{"formula": "RbTcF6", "sg": "Fm-3m, no. 225", "case": "+3% biaxial strain in the (110) plane, other dimensions held", "xc": "WC", "remark": "without LO-TO splitting", "highest zone-center phonon [cm⁻¹]": 649}